Calculations on LiMgLaPd$_2$ (F222) with PBEsol yield a volume of 19.8 Å^3/atom.

Calculations on ordered NaBr$_{0.5}$Cl$_{0.5}$ (Cmmm) with HSE06 yield a volume of 34.2 Å^3/atom.

Calculations on ZnCrF$_6$ (R-3) with HSE06 yield a volume of 12.9 Å^3/atom.

Calculations on AlB$_2$P$_2$Sb (P3m1) with r2SCAN yield a volume of 16.8 Å^3/atom.

Calculations on Li$_2$PdGa (F-43m) with r2SCAN yield a volume of 13.8 Å^3/atom.

Calculations on BaBi$_2$S$_3$O$_3$ (Cm) with SevenNet-0 (machine-learned potential) yield a volume of 23.3 Å^3/atom.

With r2SCAN, we obtain for LaLu3O6 (Pmn21) (-1% biaxial strain in the (100) plane) a volume of 12.8 Å^3/atom.

With rigid-ion Morse (force field), we obtain for Sr$_2$ZnO$_3$ (Immm) a volume of 15.0 Å^3/atom.

With optB88-vdW, we obtain for BaMg$_2$SeS$_2$ (Immm) a volume of 24.9 Å^3/atom.

Calculations on WVSe$_3$Te (P3m1) with rVV10 yield a volume of 22.4 Å^3/atom.

With PET-OMat-S (machine-learned potential), we obtain for NiCu7 (Fm-3m) a volume of 11.6 Å^3/atom.

With SevenNet-0 (machine-learned potential), we obtain for InGa3Sb3As (Pmm2) a volume of 29.8 Å^3/atom.

Calculations on Nb$_3$Fe$_3$Ni$_3$In$_2$Ga (Imm2) with PBEsol yield a volume of 13.8 Å^3/atom.

With GFN1-xTB (tight binding), we obtain for Al$_6$As$_5$Sb (P-4m2) a volume of 22.3 Å^3/atom.

With MACE-MPA-0 (machine-learned potential), we obtain for NiAs-type AlP (P63/mmc) (at 8 GPa) a volume of 15.1 Å^3/atom.

With PET-MAD-S 1.6 (machine-learned potential), we obtain for SrMgPd$_2$Zn (I-4m2) a volume of 20.7 Å^3/atom.

With r2SCAN+rVV10, we obtain for TiNbMoZn (P4mm) (-1% uniaxial strain along [001]) a volume of 15.8 Å^3/atom.

With r2SCAN, we obtain for Be2Cd3STe4 (R3m) a volume of 28.3 Å^3/atom.

Calculations on ordered Na$_2$Se$_{0.25}$S$_{0.75}$ (Pm-3m) with PET-OMat-S (machine-learned potential) yield a volume of 24.4 Å^3/atom.

With HSE06, we obtain for AuBiOTe (Cmme) (at 1.5 GPa) a volume of 21.3 Å^3/atom.

With r2SCAN, we obtain for Hf$_4$Nb$_4$InSn (Cmmm) a volume of 20.2 Å^3/atom.

With PBEsol, we obtain for Cu$_2$NiIn (P4/mmm) a volume of 13.2 Å^3/atom.

With HSE06, we obtain for ordered Mg$_{0.25}$Zn$_{0.5}$Cd$_{0.25}$Te$_{0.5}$Se$_{0.5}$ (Pm) a volume of 28.4 Å^3/atom.

With PBEsol, we obtain for MnCu$_2$Ga (P4/mmm) (remark: not the ground state) a volume of 12.1 Å^3/atom.

Calculations on RbNaZnSe$_2$ (I-4m2) with PBEsol+D3 yield a volume of 25.9 Å^3/atom.

With BEEF-vdW, we obtain for Cd3Ga3As3SeS2 (Cm) a volume of 25.8 Å^3/atom.

Calculations on HfZr$_2$ (P6/mmm) ((0001) in-plane biaxial strain of -1.5%) with HSE03 yield a volume of 22.2 Å^3/atom.

Calculations on Na$_2$CdF$_6$ (Fm-3m) with HSE06 yield a volume of 14.2 Å^3/atom.

Calculations on InSe (Pnnm) with PET-OMAD-S (machine-learned potential) yield a volume of 25.6 Å^3/atom.

With BEEF-vdW, we obtain for Sn4Se3S (Cm) a volume of 36.0 Å^3/atom.

With r2SCAN+D3(BJ)-ATM, we obtain for Cu₂Ba₂STeSe (Cm) (biaxial ε∥ = +1%, (001) plane) a volume of 25.9 Å^3/atom.

With PBEsol, we obtain for Co4Ni (Immm) (-1.2% biaxial strain in the (100) plane) a volume of 10.2 Å^3/atom.